Simulation summary

compound & system & method & remark & shortest S-Al distance [Å] & Bader charge of the S solute [e] & expansion normal to the boundary, relative to the clean one [Å] \\
\hline
S substituting for Al at the Σ5 (310)[001] symmetric tilt grain boundary in θ-CuAl2 & 1.1 solute atoms per nm² & r2SCAN meta-GGA & may include another fault beside the boundary & 2.37 & -1.78 & 0.00 \\